Simulation summary

Crystal	Space group	Method	Volume-specific absorption cross-section σ_abs/V of a small sphere in H₂O (400–700 nm) [μm²/μm³]	Volume-specific absorption cross-section σ_abs/V of a small sphere in H₂O (700–1350 nm) [μm²/μm³]
tetragonal FeB (iron monoboride)	I4_1/amd	r2SCAN meta-GGA	16	6.4